Calculated properties

We ran WC on L10 CuNi (remark: doubtful: it includes the strain energy of another functional's geometry) and found that its enthalpy of mixing ΔH$_{mix}$ with respect to pure Fm$\bar{3}$m nickel and Fm$\bar{3}$m copper is 48.25 meV atom⁻¹.